gaseous NFBr2, name: dibromofluoroamine by ωB97M-V//ωB97X-D3(BJ) → Br 4p content of the strongly stretched anion's excess-electron orbital 93 %, N 2p content of the strongly stretched anion's excess-electron orbital 5 %, root-mean-square radius of the extra electron's orbital in the much stretched anion 1.5 Å